DFT results

r2SCAN meta-GGA run on K3Ag2AuCl6 in C2/m finished: mean electronic relative permittivity = 2.321, long-wavelength refractive index (mean over directions) = 1.524
r²SCAN+D3(BJ)-ATM run on Rb2NbSeBrCl4 in #107 finished: mean electronic relative permittivity = 3.543, long-wavelength refractive index (mean over directions) = 1.882
r2SCAN meta-GGA run on H2AlCoO4 in #8 finished: mean electronic relative permittivity = 4.807, long-wavelength refractive index (mean over directions) = 2.192
r²SCAN+D3(BJ) run on lithium magnesium hydride LiMgH3 in #161 finished: mean electronic relative permittivity = 3.628, long-wavelength refractive index (mean over directions) = 1.905, birefringence (extraordinary less ordinary index) = 0.011
GGA-PBEsol run on Li2ThGeSe4 in P2/m (remark: doubtful) finished: mean electronic relative permittivity = 9.448, long-wavelength refractive index (mean over directions) = 3.074
r2SCAN meta-GGA run on Rb2LiAsF6 in Fm-3m finished: mean electronic relative permittivity = 2.470, long-wavelength refractive index (mean over directions) = 1.572, birefringence (extraordinary less ordinary index) = 0.000
DFT-LDA run on MgSbO3 in #148, constrained to the MgBiO3 lattice finished: mean electronic relative permittivity = 5.595, long-wavelength refractive index (mean over directions) = 2.365, birefringence (extraordinary less ordinary index) = -0.072
GGA-PBEsol run on strontium oxide SrO2 in #139 finished: mean electronic relative permittivity = 3.368, long-wavelength refractive index (mean over directions) = 1.835, birefringence (extraordinary less ordinary index) = 0.066
r²SCAN+D3(BJ) run on CsKSb2O4 in #5 finished: mean electronic relative permittivity = 3.299, long-wavelength refractive index (mean over directions) = 1.816
GGA-PBEsol run on Mg4ZnS2Se3 in #44 finished: mean electronic relative permittivity = 4.920, long-wavelength refractive index (mean over directions) = 2.218
AM05 run on magnesium cadmium platinum oxide MgCdPt2O6 in #146 (remark: doubtful) finished: mean electronic relative permittivity = 11.16, long-wavelength refractive index (mean over directions) = 3.341
HLE16 run on BaCa2SeO6 in #148, +2% biaxial strain in (0001), no Poisson relaxation finished: mean electronic relative permittivity = 3.303, long-wavelength refractive index (mean over directions) = 1.817, birefringence (extraordinary less ordinary index) = 0.011
AM05+U run on Li2TiTeO6 in #146 finished: mean electronic relative permittivity = 4.047, long-wavelength refractive index (mean over directions) = 2.012, birefringence (extraordinary less ordinary index) = -0.342
GGA-PBEsol run on Rb3Sc3Te4Se2 in #12 finished: mean electronic relative permittivity = 7.787, long-wavelength refractive index (mean over directions) = 2.791
GGA-PBEsol run on strontium palladium oxide SrPdO3 in #182 finished: mean electronic relative permittivity = 5.146, long-wavelength refractive index (mean over directions) = 2.269
r2SCAN meta-GGA run on cesium beryllium bromide CsBeBr3 in #36 finished: mean electronic relative permittivity = 2.792, long-wavelength refractive index (mean over directions) = 1.671
r2SCAN meta-GGA run on sodium aluminum bismuth oxide NaAl2BiO6 in #146, constrained to the NaTi2BiO6 lattice (remark: doubtful) finished: mean electronic relative permittivity = 4.861, long-wavelength refractive index (mean over directions) = 2.205
GGA-PBEsol run on ordered Ga0.2Al0.8Sb in #119 (remark: doubtful) finished: mean electronic relative permittivity = 13.67, long-wavelength refractive index (mean over directions) = 3.697
r2SCAN meta-GGA run on ilmenite-type NaNbO3 in #148 finished: mean electronic relative permittivity = 3.746, long-wavelength refractive index (mean over directions) = 1.935, birefringence (extraordinary less ordinary index) = -0.385
GGA-PBEsol run on lanthanum silver indium oxide LaAg2InO4 in #164 (remark: doubtful) finished: mean electronic relative permittivity = 5.508, long-wavelength refractive index (mean over directions) = 2.347
GAM run on Mg2Cd4SeTe5 in #156 (remark: doubtful) finished: mean electronic relative permittivity = 8.012, long-wavelength refractive index (mean over directions) = 2.831
GGA-PBEsol run on sodium lithium oxide Na5LiO6 in #155 finished: mean electronic relative permittivity = 2.659, long-wavelength refractive index (mean over directions) = 1.631, birefringence (extraordinary less ordinary index) = 0.153
GGA-PBEsol run on InGaZnO4 in R3m, -0.75% uniaxial strain along [1-100] (remark: doubtful) finished: mean electronic relative permittivity = 4.619, long-wavelength refractive index (mean over directions) = 2.149 [measured: unstrained InGaZnO4 (phase not stated): electronic permittivity 3.6]
r²SCAN+D3(BJ) run on bismuth niobium oxide BiNbO4 in #36, biaxial ε∥ = +1%, (001) plane finished: mean electronic relative permittivity = 5.928, long-wavelength refractive index (mean over directions) = 2.435
GGA-PBEsol run on YSbO3 in R3m finished: mean electronic relative permittivity = 4.039, long-wavelength refractive index (mean over directions) = 2.010, birefringence (extraordinary less ordinary index) = -0.076
r²SCAN+D3(BJ) run on barium yttrium oxide BaY2O4 in #227 finished: mean electronic relative permittivity = 3.657, long-wavelength refractive index (mean over directions) = 1.912, birefringence (extraordinary less ordinary index) = 0.000
GGA-PBEsol run on strontium indium selenide SrIn2Se4 in #97 finished: mean electronic relative permittivity = 7.370, long-wavelength refractive index (mean over directions) = 2.715, birefringence (extraordinary less ordinary index) = 0.439
GGA-PBEsol run on Sr2AsCl in #166 (remark: doubtful) finished: mean electronic relative permittivity = 6.040, long-wavelength refractive index (mean over directions) = 2.458
GGA-PBEsol run on B3As2Sb in #44, biaxial ε∥ = -2.4%, (010) plane (remark: doubtful) finished: mean electronic relative permittivity = 10.44, mean lattice thermal conductivity at 300 K = 283.5 W/(m K), mean lattice thermal conductivity at 300 K with a single isotope of each element = 334.8 W/(m K), long-wavelength refractive index (mean over directions) = 3.231
r²SCAN+D3(BJ)-ATM run on Mg4S3O5 in #146 finished: mean electronic relative permittivity = 4.174, long-wavelength refractive index (mean over directions) = 2.043, birefringence (extraordinary less ordinary index) = 0.014
DFT-LDA run on magnesium indium zirconium nitride MgIn2ZrN4 in #121 finished: mean electronic relative permittivity = 6.640, long-wavelength refractive index (mean over directions) = 2.577, birefringence (extraordinary less ordinary index) = 0.039
r²SCAN+D3(BJ) run on potassium yttrium niobium oxide K3YNb2O8 in #164 finished: mean electronic relative permittivity = 3.091, long-wavelength refractive index (mean over directions) = 1.758, birefringence (extraordinary less ordinary index) = 0.039